According to DFT-PBEsol, BaPdAgBiSb [Pma2] (under 4.5 GPa) has an electronic density of states near the Fermi level (within about 0.4 eV) of 0.368 states/eV per atom.

According to SevenNet-l3i5 (machine-learned potential), the Ag-Al compound Ag2Al [I4/mmm] has a volume of 17 Å³ per atom.

According to r²SCANh, LiLu2FeO6 (lithium lutetium iron oxide) [R-3] (parallel (FM) spin order) has a calculated VBM–CBM gap of 2.1 eV.

According to optB88-vdW, the Ir-Ni compound IrNi8 [I4/mmm] has an electronic density of states near the Fermi level (within about 0.2 eV) of 1.549 states/eV per atom, a spin polarization near E_F of -58.30 % and a largest local spin magnetic moment μ_spin of 0.652 μB.